Computed values

1. Ta5Mo11 [P4/mmm]: r²SCAN density 12.50 g/cc, energy relative to competing phases 1 meV atom⁻¹, cohesive energy E_c 6.53 eV atom⁻¹, N(E_F) 0.42 per eV per atom
2. hexagonal Ca3La2Zr3S12 [P-62m, No. 189], NM calculation: r²SCAN density 3.83 g/cc, cohesive energy E_c 5.52 eV atom⁻¹